Computed values

At the HSE06-D3//r2SCAN+rVV10 level, CHF3 adsorbed on dried amorphous SiO2, with strained, exposed Si and 1.4 free OH per nm² (coverage 0.69 per nm², intact) (remark: the same calculation in r2SCAN+rVV10 missed its lab check; one small patch, and a learned potential made the glass; the surface is metastable, as it has a lower form) shows a ΔE_ads (negative means binding) of -0.37 eV.
At the rev-vdW-DF2 level, C2H2 on the (10-15) surface of ruthenium (remark: this method missed its lab check) shows a binding energy to the surface (negative if bound) of -3.33 eV and a formation energy relative to CH4(g) and H2(g) of 1.18 eV.
At the rev-vdW-DF2 level, AlMe3 adsorbed on bare Ti(0001) (coverage 0.84 per nm², intact) (remark: the same calculation in r2SCAN+rVV10 missed its lab check; the program warned about an electronic state; counts from the monomer, though the vapour can be largely dimers; at best metastable, as a reacted form is lower in r2SCAN+rVV10) shows a ΔE_ads (negative means binding) of -2.50 eV.
At the HSE06-D3//r2SCAN+rVV10 level, SiH2(NMe2)2 adsorbed on β-Si3N4(0001) with 6.0 NH2 and 6.0 NH per nm² (coverage 0.67 per nm², intact) (remark: not checked against measurements) shows a ΔE_ads (negative means binding) of -0.59 eV.
According to r2SCAN+rVV10//rev-vdW-DF2, IrF4 adsorbed on Ir(211) (remark: the same calculation in rev-vdW-DF2 missed its lab check; some starts fell apart, so it may be short-lived) has a binding energy to the surface (negative if bound) of -3.53 eV and a formation energy, ΔE_form, using solid Ir, HF gas and H2 gas as references of 1.09 eV.
According to r2SCAN+rVV10, GeH4 adsorbed on Si(100)-(2×1), with one OH and one H on each dimer, and every OH on the same side of the row (coverage 0.85 per nm², intact) (remark: not checked against measurements) has a ΔE_ads (negative means binding) of -0.25 eV.
According to ωB97M-V//r2SCAN+rVV10, Mo(CO)6 adsorbed on the hydroxylated (-111) surface of monoclinic HfO2 carrying 2.3 terminal OH, 2.3 bridging OH and 2.3 H2O per nm² (coverage 0.76 per nm², intact) (remark: not checked against measurements) has a ΔE_ads (negative means binding) of -0.68 eV.
At the optB88-vdW//rev-vdW-DF2 level, MoOF on the (110) surface of molybdenum (remark: the same calculation in rev-vdW-DF2 missed its lab check) shows a binding energy to the surface (negative if bound) of -5.54 eV and a ΔEf [Mo(s), HF(g), H2O(g), H2(g) reference] of -2.29 eV.